Calculated properties

crystal	symmetry	case	functional	result
Pb$_3$CdS$_4$	#47	-	r²SCAN+rVV10+SOC	cell volume per atom 24.5 Å3/atom
SrGaTlS$_4$	#125	-	rMS-RPBEl	ΔH$_f$ -0.81 eV per atom
Pd2Ni4ZnCd5	I4/mmm	at 1.5 GPa	PET-OMAD-S (machine-learned potential)	lowest zone-centre optic mode frequency (negative when imaginary) 75.64 cm^-1
stannite-type copper zinc germanium sulfide	-	under biaxial strain of -1.5% in the (001) plane	HSE06	cell volume per atom 18.7 Å3/atom